Simulation summary

According to SOGGA11, W<sub>2</sub>IrNi [No. 25] has a density of states within about 0.2 eV of the Fermi level of 0.684 states/eV per atom, a mean Fermi velocity of 4.115 10⁵ m/s, a shear modulus (Hill average) of 129.6 GPa, a Young's modulus (Hill average) of 337.1 GPa, a Poisson's ratio (Hill average) of 0.301 and a longitudinal speed of sound in a polycrystal of 5.069 km/s.
At the LDA level, HfTa<sub>2</sub>NbC<sub>4</sub> [No. 47] shows a density of states within about 0.2 eV of the Fermi level of 0.313 states/eV per atom.